According to DFT-PBEsol, the band of the S-H stretch of SH bonded to Zn (one mode per cell) at the reacting site before the step S-H* + MoO2Cl2 → S-MoO2Cl* + HCl on H2S-covered zinc-blende ZnS(110) (one molecule per topmost Zn, degree of dissociation into SH and H equal to 1/3) (supercell cross-section 1.2 nm²) (remark: not checked against measurements; rough, from few k-points) has an infrared intensity (per cell, summed over both in-plane directions) of 6.4 km/mol. At the rev-vdW-DF2 level, the band of the C-C stretch of CH bonded to two C and Zr (mixed with the bend of CH bonded to two C and Zr; the higher in wavenumber of 2 such; 2 modes per cell) at the reacting site after the step O-SiMe3* + ZrCp(NMe2)3 → O-Zr(C5H5)(NMe2)2* + SiMe3(NMe2) (earlier: SiMe3(NMe2) binds at O-H and loses NMe2 as HNMe2) on α-cristobalite SiO2(101) with 4.9 single silanols per nm² (1.6 nm² cell) (remark: not checked against measurements; the product may have lower forms) shows an infrared intensity (per cell, field normal to the surface) of 0.1 km/mol.